Computed values

PBEsol on HSE06 geometries gives a Si vacancy with added 3 H (charge 0; spin moment 1 μB; 3.1 Å into the 4H-SiC from the interface at the Si face (0001) of 4H-SiC; nearest its centre are H at 1.0 Å, H at 1.0 Å and H at 1.1 Å) in a stack of 4H-SiC with SiO<sub>2</sub> films on its polar faces (remark: atoms' shifts narrowly missed their lab check; one small model of the interface) an initial-state contribution to the defect-induced C 1s binding-energy shift ΔE<sub>B</sub>, averaged over 2 atoms at a distance of 2.0 Å from the defect center of -0.27 eV, an initial-state contribution to the defect-induced C 1s binding-energy shift of an atom 2.1 Å from the defect's center of -0.25 eV, an initial-state contribution to the defect-induced C 1s binding-energy shift of an atom 2.3 Å from the defect's center of 0.33 eV, an initial-state contribution to the defect-induced Si 2p binding-energy shift of an atom 2.9 Å from the defect's center of -0.04 eV, an initial-state contribution to the defect-induced Si 2p binding-energy shift ΔE<sub>B</sub>, averaged over 2 atoms at a distance of 3.0 Å from the defect center of -0.07 eV and an initial-state contribution to the defect-induced Si 2p binding-energy shift ΔE<sub>B</sub>, averaged over 3 atoms at a distance of 3.1 Å from the defect center of -0.08 eV.